Simulation summary

rVV10 predicts that HgP2 [P6_3/mmc] (at 2 GPa) has a V/N of 22.3 Å³/atom.
HSEsol gives GdCuOSe [P4/nmm] (remark: without LO-TO splitting) a highest optical phonon frequency at Γ of 517 cm^-1.